First-principles data

crystal & space group & case & functional & remark & ionization potential [eV] \\
\hline
trigonal InSiS$_{3}$ & P$\bar{3}$1m & (2$\bar{1}$$\bar{1}$5) surface, outermost layer 3 S (out of In$_{2}$S$_{6}$), subsurface Si, In$_{2}$S$_{3}$ (out of In$_{2}$S$_{6}$) and Si, from the bulk band edges & r²SCAN+rVV10 & - & 6.33 \\
hexagonal Ba$_{5}$Ru$_{2}$O$_{10}$ & P6$_{3}$/mmc & (0001) surface, outermost layer a half-occupied layer of O, subsurface Ba, from the bulk band edges & HSE & - & 3.47 \\
monoclinic Ba$_{2}$Cu$_{2}$Cd$_{2}$S$_{5}$ & C2/m & (100) surface, outermost layer Ba, subsurface S, from the bulk band edges & r²SCAN & - & 3.85 \\
high-temperature hexagonal barium aluminate & - & (10$\bar{1}$0) surface, outermost layer Ba$_{2}$O$_{2}$, subsurface Al$_{2}$O, from the bulk band edges & HSE & - & 5.84 \\
orthorhombic ScVPt$_{2}$Sn$_{2}$ & Pmn2$_{1}$ & (011) surface, outermost layer Pt$_{0.5}$Sn (out of ScPtSn), subsurface VPtSn, from the bulk band edges & HSE & - & 4.34 \\
CrVO4-type titanium(III) phosphate & - & (010) surface, outermost layer P, subsurface 2 O and 2 O, from the bulk band edges & r²SCAN+U & - & 5.00 \\
tetragonal CuGaSiSe$_{4}$ & I$\bar{4}$ & (100) surface, outermost layer a half-occupied layer of Se, subsurface CuGaSi, from the bulk band edges & HSE & - & 6.63 \\
ZnBe2Te3 & Cc & (101) surface, ending in Te over ZnBe2Te, from the bulk band edges & r²SCAN & - & 5.37 \\
TeSe2 & C2/m & (100) surface, ending in Se over Te, from the bulk band edges & r²SCAN+rVV10 & - & 5.14 \\
monoclinic silver tellurate & C2/c & (001) surface, outermost layer a half-occupied layer of Ag, subsurface O, from the bulk band edges & HSE & - & 6.61 \\
Dy2ZrS5 & Pnma & (110) surface, ending in S over 2 S, from the bulk band edges & HSE & 4f levels left out & 6.15 \\
orthorhombic CuRhSiS$_{4}$ & Imma & (011) surface, outermost layer a half-occupied layer of Rh, subsurface Cu, from the bulk band edges & r²SCAN & - & 4.81 \\
tetragonal AgMg$_{2}$InSe$_{4}$ & I$\bar{4}$2m & (110) surface, outermost layer AgInSe$_{2}$, subsurface Mg$_{2}$Se$_{2}$, from the bulk band edges & HSE & - & 6.50 \\
monoclinic Co$_{3}$Fe(PO$_{4}$)$_{4}$ & Pm & (010) surface, outermost layer 2 O, subsurface CoFeP$_{2}$O$_{4}$, from the bulk band edges & HSE & - & 9.74 \\
hexagonal aluminum phosphite & P6$_{3}$/m & (11$\bar{2}$2) surface, outermost layer H, subsurface 2 O (out of PO$_{3}$), Al$_{2}$HPO$_{2}$ (out of Al$_{2}$HP$_{2}$O$_{2}$), O, P (out of Al$_{2}$HP$_{2}$O$_{2}$), PO (out of PO$_{3}$), H and 2 O, from the bulk band edges & HSE & - & 8.40 \\
CaMnO3 & Pnma & (100) surface, ending in 2 O over Ca, from the bulk band edges & HSE & - & 7.63 \\